{"compound": "ordered Rb2Se0.25S0.25Te0.5", "space_group": "P2/m", "method": "AM05", "remark": "doubtful: it includes the strain energy of another functional's geometry", "mixing enthalpy with respect to R-3m Rb4SeTe and R-3m Rb4STe [meV atom⁻¹]": 0.597}